Simulation summary

fluorinated wurtzite ZnO(10-10) with 11.9 F per nm², surface O atom (bonded to 2 Zn, and to Cl of the adsorbate; 1.6 Å below the adsorbate-free surface's top heavy atom) beside reacted ClF3 (split into ClF2 (on O and Zn) and F (on Zn)), adsorbed at a surface density of 0.75 × 10¹⁴ per cm² by r2SCAN+rVV10 (remark: the surface is metastable, as it has a lower form; other products may be lower) -> smallest bond length d(O–Zn) 2.06 Å, largest bond length d(O–Zn) 2.07 Å, O–Cl bond length to the adsorbate 1.65 Å